According to rev-vdW-DF2, CN adsorbed on Al/Ir-terminated IrAl(110) precovered with 15.6 Al per nm² (1.02 nm² cell) (remark: the surface itself rearranges) has a total net Bader charge summed over the adsorbate atoms of -0.87 e, a work-function difference between the surface with and without the adsorbate of 1.34 eV and an ω_max of the adsorbate (harmonic) of 2178 cm-1. At the ωB97M-V/C-PCM//B3LYP-D4 level, aqueous silicon–silicon bond oxidation in the SiF3–Si(OH)3 cluster model of Si with peracetic acid as the oxidizer (3 additional explicit water molecules, 1 M etchant, stepwise oxidation) (remark: this method missed its lab check) shows a maximum Gibbs energy rise from the reactants or any minimum to a later transition state at 25 °C of 44.5 kJ/mol and a common logarithm of the transition-state theory (TST) rate per bond per second in 1 molar etchant at 25 °C of 5.0. According to r2SCAN meta-GGA, a Zn atom (bonded to 4 O; 3.98 Å from the defect) at interstitial H (charge -1; as H on metal; nearest metals Zn at 1.6 Å, Zn at 1.7 Å, Ga at 2.8 Å, Ga at 3.3 Å and Zn at 3.4 Å) in a-Ga-Zn-O (cation ratio Ga:Zn = 1:1) (remark: not checked against measurements; a learned potential made the glass; usually not the lowest form at this charge; includes a lasting rearrangement of the glass; without the cell's charged background, about 0.2 eV higher per unit of positive charge; with the core hole its sign may differ) has an initial-state chemical shift of the Zn 1s binding energy from its mean in the defect-free film of -0.52 eV and a ΔEB(Zn 1s, initial state) with respect to the same site in the defect-free cell of -0.58 eV. According to RPBE at r2SCAN's lattice, Al replacing Si paired with Cu in an interstitial position in α-quartz silicon(IV) oxide (charge +1, C1 symmetry, local vibrational mode: the highest of 2, mostly of atoms other than the defect's Al, in a phonon gap) (remark: its lab check passed, but had no case like this) has a harm. freq. of 916 cm-1. According to HSE06 hybrid DFT, a near-interfacial V_Si center in a Si2N2O-on-Si(001) stack (0.9 Å on the Si side of interface 1, site with 2 N and 2 Si bonded neighbours) (remark: one site in one model; a nearby site is lower; a lower state of another sort isn't counted; includes a wider rearrangement of the stack; the carrier is trapped on other atoms nearby; its rebonding leaves an atom further out short of a bond; this method missed its lab check) has a U_eff (q = +1) of 0.25 eV, a U_eff (q = 0) of 0.53 eV and a U_eff (q = -1) of 0.26 eV. At the HSE06+D3(BJ)//r2SCAN+rVV10 level, a 6-atom Mg cluster on bare β-Si3N4(0001) (lowest form found, unreacted with the surface) (remark: the same calculation in r2SCAN+rVV10 missed its lab check; the program warned about an electronic state; the surface is metastable, as it has a lower form; the flat form isn't level) shows a binding energy per atom relative to free atoms (positive = bound) of 3.17 eV and an E_frag (4 + 2 atoms, fragments adsorbed) of -1.64 eV. According to DD-r2SCAN, a Ga-on-Zn antisite defect paired with an In monovacancy in InGaZnO4 (indium gallium zinc oxide) (P2/m, monoclinic) (cation-ordered structure, In site coordinated by 6 O, average distance 2.19 Å, total magnetic moment 1 μB for q = -1 and 0 μB for q = -2) (remark: such values missed their lab check) has an emission linewidth at 0 K for electron capture by the -1 charge state of 0.52 eV and a PL FWHM (0 K, hole capture, initial charge -2) of 0.48 eV. According to PBEsol on HSE06 geometries, Ru on In's site in bixbyite In2O3 (Ia-3) (charge +1, spin 1, on the In site with 6 O at a mean 2.18 Å, about Ci symmetry, nucleus: In with 6 O at 2.13 to 2.25 Å, 3.35 Å from the atom with the most spin, mean of 2 alike) has a ¹¹⁵In nuclear quadrupole coupling constant of 134 MHz and an integrated spin magnetization in the atom's Voronoi volume of -0.002 electrons. At the r2SCAN on r2SCAN+rVV10 geometries level, a surface O atom (bonded to H and Hf, and to Ga of the adsorbate; 0.1 Å above the adsorbate-free surface's top heavy atom) beside the adsorbed product of the step O-GaEt2* + H2O → O-GaEt(OH)* + C2H6 (earlier: GaEt3 binds at O-H and loses Et as C2H6) on hydroxyl-covered monoclinic HfO2(-111) with OH densities of 2.3 nm⁻² (terminal) and 2.3 nm⁻² (bridging) (θ = 0.76 nm⁻²) (remark: the product may have lower forms) shows a ground-state Bader charge of O of -1.31 e and a QTAIM charge of O in the presence of the core hole, including the hole's charge of -0.82 e. At the r2SCAN meta-GGA level, an O atom (bonded to 1 In, 1 Ga and 1 Zn; to 1 In, 1 Ga and 2 Zn without the defect; 3.43 Å from the defect) at interstitial H (charge +1; as a hydroxyl; nearest metals Zn at 2.4 Å, Zn at 2.5 Å, Zn at 2.6 Å, Ga at 2.9 Å and Zn at 3.2 Å) in amorphous In-Ga-Zn oxide (In:Ga:Zn = 2:1:3) (remark: not checked against measurements; a learned potential made the glass; includes a lasting rearrangement of the glass; without the cell's charged background, about 0.2 eV higher per unit of positive charge; with the core hole its sign may differ) shows an initial-state chemical shift of the O 1s binding energy from its mean in the defect-free film of -0.34 eV and a ΔEB(O 1s, initial state) with respect to the same site in the defect-free cell of -0.48 eV. At the level of a mean-field microkinetic model on rev-vdW-DF2 (worse than guessing on published processes), thermal ALD of TiSi2 on Si-terminated C49-TiSi2(021) (axes a < c < b) from Ti(N(CH3)2)2Cl2, then Si2Cl6, then H2 (doses: 10 Pa for 2 s then 100 Pa for 10 s then 100 Pa for 10 s, with 5 s purges) (remark: this model missed its lab check; growth from the precursor alone may be false; the model has no sink for the precursor's carbon, so any that stays limits growth; no growth of TiSi2, with solid TiC favoured; that may be false, as this functional puts deposition too far uphill; the precursor alone deposits more if its residues can form a compound) shows a net growth per cycle (GPC) of Si at 400 °C of 0.11 atoms/nm² and a net growth per cycle (GPC) of Ti at 400 °C of 0.11 atoms/nm². At the HISS level, (V_O + N) near the interface of monolayer MoS2 with an overlying amorphous HfO2 film (at a depth of 1.1 Å in amorphous HfO2 from interface 1) (remark: one site in one model; a metastable level in HSE06; the defect moves or rebonds away from this site; the same calculation in HSE06 missed its lab check) shows a (+3/+2) charge transition level above the VBM of monolayer MoS2 of 0.93 eV. At the RPBE + harmonic transition-state theory on rescaled r2SCAN geometries and vibrations level, an excess chlorine atom in a-Ru70Ta30 (averaged over structural models, excluding tunneling) (remark: not checked against measurements; a most stable site has a host atom moved to another place, and a lower one may have been missed; an unconverged hop may be higher; for H in metallic glasses such barriers are mostly above the measured ones; a learned potential made the glass; may be off by several orders of magnitude) shows a diffusion coefficient at 25 °C as log₁₀(D/(m²/s)) of -38.1, a diffusion coefficient at 100 °C as log₁₀(D/(m²/s)) of -31.8 and a diffusion coefficient at 400 °C as log₁₀(D/(m²/s)) of -20.8. At the r2SCAN meta-GGA level, Hf at the Σ17 (530)[001] symmetric tilt grain boundary in bcc Mo (one solute atom per 0.87 nm²) (remark: not checked against measurements) shows an E(solute at its most stable site on either fracture surface) − E(solute on a substitutional site in bulk Mo) of -0.81 eV. According to r2SCAN+rVV10, a shorted capacitor of monoclinic (P21/c) ZrO2 (001) between O-ended IrO2(100) electrodes (8 cation planes thick, clamped to the polar phase's lattice, twofold axis a along the polar phase's long axis, rutile IrO2 strained to fit the film, single domain) (remark: not checked against measurements; an electrode reconstructed) has a strength of the electric field in the film perpendicular to its plane of 0.0 MV/cm. According to PBEsol on r2SCAN geometries, an extra Hf atom in hydrogenated amorphous silicon nitride (SiN:H) with 20% H (charge 0, mean over cells) (remark: not checked against measurements; the glass is a bond-switching model; a saddle is unconfirmed; a lower path may be missing; an electronic state is unsure; the glass settles at the lowest site, which raises the barrier) has an energy barrier to migrate 10 Å from the most stable site of 5.91 eV. According to CCSD(T)//ωB97X-D3(BJ), In(CH3)(OH)2 + H2O → In(OH)3 + CH4 (gas-phase protonolysis) (remark: the same calculation in ωB97M-V missed its lab check on activation energies; its basis overbinds saddles with such heavy atoms, so the barrier is probably too low) has a 298 K activation enthalpy for the singlet channel measured from the separated-reactant asymptote of 78.0 kJ/mol. According to RPBE on r2SCAN geometries, vacancy-mediated In diffusion in Ta2N (tantalum heminitride) (P-31m, trigonal) (substitutional on the Ta site, paired with V_Ta) (remark: the same calculation in r2SCAN missed its lab check) has a diffusion activation energy at constant vacancy concentration of 3.34 eV. At the transition-state theory with Eckart tunneling on ωB97M-V//ωB97X-D3(BJ) level, the gas-phase formation of AlH(CH3)Cl and GeH3CH3 from Al(CH3)2Cl and GeH4 via ligand exchange (remark: not checked against measurements) shows a log10 of the per-collision reaction probability at 100 °C in the high-pressure limit of -22.1, a log10 of the per-collision reaction probability at 200 °C in the high-pressure limit of -18.4, a log10 of the per-collision reaction probability at 300 °C in the high-pressure limit of -16.0 and a log10 of the per-collision reaction probability at 400 °C in the high-pressure limit of -14.2. At the rev-vdW-DF2//r2SCAN+rVV10 level, the etch step *RuF4 + *F → RuF5(g) (the Ru is an adatom, and takes F from the terrace) on RuAl(110) with 9.0 F per nm² on its terrace (1.00 nm² cell) (remark: not checked against measurements; includes a rearrangement of the surface; its electronic state is in doubt; other bonds change too; r2SCAN+rVV10's magnetism here may be an artefact; the initial surface has a lower form) shows a ΔE_rxn (to adsorbed products) of -1.21 eV. At the RPBE on r2SCAN geometries level, Zn replacing C in ZrC (zirconium(IV) carbide) (Fm-3m, cubic) (Δμi ≤ 0 and vacancy E_f ≥ 0 as the only bounds on the rich limits, no limits from other compounds) (remark: not checked against measurements) shows a solution energy of Zn under Zr-rich conditions, relative to bulk Zn of 2.19 eV and a solution energy of Zn under C-rich conditions, relative to bulk Zn of 3.06 eV. According to transition-state theory on HSE06-D3(BJ)//r2SCAN+rVV10, the ligand transfer F* + SiCl4 → Cl* + SiFCl3, which hands Cl to the added Zr atom (originally bonded to 6 F; already with 1 Cl in place of as many F) on β-ZrF4(100) with one extra ZrF4 unit (periodic surface cell, 1.54 nm² in area) (remark: r2SCAN+rVV10 missed its lab check on barriers) has a log10 of the pseudo-first-order rate constant in s⁻¹ per free site, from the gas at 1 Torr and 150 °C of -2.9, a log10 of the pseudo-first-order rate constant in s⁻¹ per free site, from the gas at 1 Torr and 250 °C of -2.3, a log10 of the pseudo-first-order rate constant in s⁻¹ per free site, from the gas at 1 Torr and 350 °C of -1.9, a log10 of the unimolecular rate constant in s⁻¹ at 150 °C, adsorbed state to transition state of 2.4, a log10 of the unimolecular rate constant in s⁻¹ at 250 °C, adsorbed state to transition state of 4.1 and a log10 of the unimolecular rate constant in s⁻¹ at 350 °C, adsorbed state to transition state of 5.3. According to r2SCAN+rVV10, the reaction Ge-Se + HBr → Ge-Br + H-Se of one molecule with one Ge-Se bond in GeSe2 with an amorphous structure (at a typical 2.65 Å bond making Ge–Se–Ge angles of 97° and 105°, target Ge bonded to 3 Se, leaving Se to 3 Ge) (remark: barely checked against measurements; a learned potential made the glass; probably about 0.2 eV too low, to judge by coupled cluster on molecules; the attacked bond doesn't fully break) has an E(TS) − E(free molecule) − E(empty glass) of 1.06 eV and an E_act with respect to the molecule's most favorable state next to the bond of 0.99 eV. At the ωB97X-D3(BJ) level, the reactant complex of the gas-phase insertion Al(CH3)2Cl + SiHCl → Al(SiHClCH3)(CH3)Cl (singlet) shows a S − S(separated reactants) at 298 K and 1 bar of -177.1 J/(mol K), a length of the additional Al-Cl bond between the two reactants of 2.31 Å, a Mayer bond order for the additional inter-reactant Al-Cl bond of 0.60, a length of the additional Cl-Si bond between the two reactants of 2.31 Å, a Mayer bond order for the additional inter-reactant Cl-Si bond of 0.69 and a sum of Hirshfeld atomic charges Σq over the fragment from reactant 1 of 0.01 e. At the rev-vdW-DF2//r2SCAN+rVV10 level, the reaction S(g) → S(surface) on bare Au(100) following sulfur adsorption, 5.9 × 10¹⁴ cm⁻² S added (periodic surface cell, 1.34 nm² in area) (remark: r2SCAN+rVV10 missed its lab check; a rebuilt layer, which a real surface needn't reach) shows a mean energy of reaction for building up this coverage from zero of -3.64 eV. According to r2SCAN meta-GGA, polar orthorhombic (Pca21) HfO2 with Sc on 6.25% of the cation sites and compensating vacancies on 1.56% of the O sites (uniform switching through the tetragonal structure, (001) film, ε_biax = 0%, one quasirandom Hf30Sc2O63 cell) (remark: the same calculation in r2SCAN+rVV10 missed its lab check; real films switch at far lower fields) has a forward-switching intrinsic Ec, from the steepest gradient of the energy–polarization path of 15.6 MV/cm and an Ec (intrinsic, max. path slope, backward) of 14.8 MV/cm. According to r2SCAN+rVV10, Zr-doped wurtzite AlN with Zr on 6.25% of cation sites and charge-compensating vacancies on 2.08% of cation sites ((0001)-oriented film at +3% epitaxial strain, biaxial, one Al44Zr3N48 special quasirandom structure, uniform switching through the hexagonal layered (h-BN-type) phase) (remark: not checked against measurements) has a ferroelectric switching barrier of 142.1 meV per formula unit, an energy of the polarization-reversed state with respect to the starting state, for a fixed dopant arrangement of 0.1 meV per formula unit and a spontaneous polarization Ps (half the switched charge along c) of 109.9 μC/cm². At the r2SCAN+rVV10 level, (benzene)(1,3-cyclohexadiene)ruthenium adsorbed on bare Cu2O(111) (coverage 0.81 × 10¹⁴ cm⁻², molecular state) (remark: not checked against measurements; partly dissociated, with a bond stretched by over 18%; the surface is metastable, as it has a lower form) shows an adsorption energy (negative if bound) of -2.12 eV. According to r2SCAN meta-GGA, an O atom (bonded to 2 In and 2 Zn; 3.13 Å from the defect) at interstitial H (charge -1; as H on metal; nearest metals Zn at 1.8 Å, Zn at 1.8 Å, Zn at 2.5 Å, Zn at 2.7 Å and In at 3.0 Å) in amorphous In-Ga-Zn oxide (In:Ga:Zn = 1:1:2) (remark: not checked against measurements; a learned potential made the glass; usually not the lowest form at this charge; without the cell's charged background, about 0.2 eV higher per unit of positive charge; with the core hole its sign may differ) has an initial-state chemical shift of the O 1s binding energy from its mean in the defect-free film of -0.15 eV and a ΔEB(O 1s, initial state) with respect to the same site in the defect-free cell of -0.10 eV. According to HSE06 on r2SCAN geometries, AlAs (space group F-43m) doped with Si to 1.4×10²¹ cm⁻³ (6.25% substitution of As) (periodic neutral impurities, r2SCAN lattice of the undoped host, spin-orbit coupling neglected) (remark: this method missed its lab check) has an optical m* (undoped host, RBA, same hole density p) of 0.554 m_0 and an unscreened plasma frequency ħω_p (rigid-band model of the undoped host, same hole density) of 1.84 eV. At the DFT (PBEsol) level, RP-phase Ca4Ti3O10 ((001)-oriented film under 0% biaxial strain, space group P21/c) (remark: not checked against measurements; the Ruddlesden-Popper cell can't hold tilts that may lower it) shows a lowest optical phonon frequency ω(Γ) for the 34-atom cell with no LO-TO correction of 55 cm-1 and a highest zone-centre optical phonon frequency in the 34-atom cell without LO-TO splitting of 794 cm-1. According to RPBE on r2SCAN geometries, Cd in an interstitial position in NbN (niobium(III) nitride) (P-6m2, hexagonal) (remark: not checked against measurements; a structure wasn't relaxed in its final electronic state; a lower, disordered structure isn't counted; it pushes an atom of Nb off its site) has a dissolution energy of Cd, referenced to bulk Cd of 13.32 eV.